Computed values

Q: What does r2SCANh give for CsTiVF$_6$ (Imma, orthorhombic)?
A: The magnetization M is 0.44 μB/atom.

Q: What does HSE06 hybrid DFT give for NdPa2O6 (P-3m1) (remark: 4f moments left out; the magnetic order is undecided)?
A: The magnetization M is 0.11 μB/atom.

Task: estimate the r2SCANh result for sodium orthostannate (P$\bar{1}$, triclinic).
Answer: magnetization M 0.00 μB/atom

Task: estimate the r2SCAN+rVV10 result for Si(SO$_4$)$_2$ (C2/c, monoclinic).
Answer: magnetization M 0.00 μB/atom